* Z-phase NbCrN, Nb-site Bi, 12.5% Bi substitution: DFT (r2SCAN) lattice parameter a 3.053 Å, lattice parameter c 7.412 Å, average nearest-neighbor distance at the 5-coordinate dopant site 2.432 Å, ΔV/V (per-atom volumes) 3.901 %
* RuFeCl6 (P-31m, #162), neutral Fe self-interstitial, 24-atom supercell, referenced to the pure elements: rev-vdW-DF2 ΔEf 0.0 eV
* (001) rock-salt yttrium bismuthide surface (Fm-3m, #225), 12.5 Å thick layer: WC WF 4.1 eV
* (100) niobium(V) oxide surface (Pmmn, #59), 9.5 Å thick layer: DFT (PBEsol) ionisation energy 6.3 eV [lab value: Nb2O5 (phase not stated): ionisation energy = 7.79 eV]